HSE06 ΔSCF on r2SCAN+rVV10 geometries predicts that a surface Zn atom (bonded to 3 O, and to C of the adsorbate; 0.3 Å above the adsorbate-free surface's top heavy atom) beside the adsorbed product of the step InMe3 → InMe2* + Me* on clean (10$\bar{1}$0) surface of wurtzite ZnO (adsorption density 0.75 nm⁻²) (remark: its lab check passed, but had no case like this; the product may have lower forms) has a ΔBE(Zn 2p3/2) vs. the substrate peak of -0.36 eV.